{"compound": "Na4IrO4", "space_group": "I4/m, no. 87", "method": "r2SCAN", "density-of-states mass of conduction electrons [m_e]": 15, "electron effective density of states (Nc) at 300 K [cm⁻³]": 1.4e+21, "E(next same-spin CB) − E(lowest CB) [eV]": 0.00, "hole eff. mass [m_e]": 6.7, "valence-band density-of-states effective mass [m_e]": 5.8, "effective DOS Nv (T = 300 K) [cm⁻³]": 3.5e+20}
{"compound": "La2SiTe", "space_group": "P4/mmm, no. 123", "method": "r²SCAN+rVV10", "total DOS at the Fermi energy calculated with SOC [per eV per atom]": 0.28}
{"compound": "AuAsO3", "space_group": "C2/m, no. 12", "method": "r2SCAN", "mean Bader effective charge QB of Au [e]": 0.54, "mean Bader effective charge QB of As [e]": 2.83, "mean Bader effective charge QB of O [e]": -1.12}
{"compound": "KEu(SO4)F", "space_group": "P-1, no. 2", "method": "r²SCAN shifted to the HSE06 gap", "direct-transition absorption onset at α = 1 × 10⁴ cm⁻¹ [eV]": 4.06, "calculated absorption edge offset above Eg [eV]": 0.90, "direct-transition absorption onset at α = 10 × 10⁴ cm⁻¹ [eV]": 4.29, "α_dir(589 nm) [per μm]": 0.00, "theoretical maximum power conversion efficiency of a 0.5 μm thick solar cell from direct absorption [%]": 0.4}